Simulation summary

r2SCAN gives tetragonal Ga<sub>2</sub>Ni<sub>9</sub>Hf [P4/mmm] a 4p-projected electron count per Ga site in the occupied bands of 2.5 and a centroid of the occupied Ga 4p PDOS (E<sub>F</sub> = 0) of -4.33 eV. r²SCAN+rVV10 predicts that orthorhombic BNH<sub>3</sub>F<sub>3</sub> [Pbca] has a m<sub>h</sub>* (∥ a) of 6.1 mₑ, a hole eff. mass (c direction) of 10 mₑ and a hole eff. mass (b direction) of 16 mₑ. r2SCAN predicts that orthorhombic W<sub>2</sub>Nb [Fmmm] has a calculated energy gap including spin-orbit interaction of 0.00 eV. r²SCAN+U gives rhombohedral lanthanum orthoferrite an avg. Bader charge (La) of 2.15 e, an avg. Bader charge (Fe) of 1.89 e and an avg. Bader charge (O) of -1.35 e. r2SCAN predicts that tetragonal InTiZrSc [P4/nmm] (remark: metallic, and in good metals electrons carry most of the heat) has a bulk/shear modulus ratio of 1.96, a P-wave velocity V<sub>P</sub> of 4.89 km/s, a v<sub>t</sub> of 2.69 km/s, a mean sound velocity v<sub>m</sub> of 3.00 km/s, a Debye temperature (Θ<sub>D</sub>) of 323 K and a minimal lattice thermal conductivity (k<sub>min</sub>) of 0.75 W m-1 K-1. r²SCAN+U shifted to the HSE06 gap predicts that MgMnGeO4 [Imma] has a static refractive index n(0) of 1.85, a high-frequency relative permittivity of 3.43, a RI at 589 nm of 1.89, a static electronic birefringence of 0.022, a birefringence at a wavelength of 589 nm of 0.026 and a lowest photon energy with direct absorption coefficient α<sub>dir</sub> ≥ 1 μm⁻¹ of 3.62 eV. r2SCAN predicts that orthorhombic CaBiO<sub>4</sub>CF [Pcca] has a linear pressure coefficient of E<sub>g</sub> of 103 meV/GPa, a calculated slope of E<sub>g</sub> versus the natural logarithm of volume of -9.87 eV, a calculated direct band gap deformation potential ∂E<sub>g</sub>,dir/∂ln V of -9.87 eV and an incompressibility K of 96.1 GPa. r2SCAN gives orthorhombic ZnBiBa<sub>2</sub>O<sub>5</sub> [Cmc2<sub>1</sub>] a DOS at the Fermi level of 0.16 per eV per atom.